First-principles data

Crystal & Space group & Functional & Free-carrier plasma frequency [eV] & √⟨v_F²⟩ [×10⁵ m/s] & Product of resistivity and mean free path [×10⁻¹⁶ Ω m²] & Lowest plasma frequency ω$_p$ [eV] & Largest principal plasma frequency [eV] & ρλ product along the best axis [×10⁻¹⁶ Ω m²] \\
\hline
La$_2$PS & Pmmn, no. 59 & r2SCAN+rVV10 & 4.13 & 6.87 & 20.5 & 3.83 & 4.50 & 17.8 \\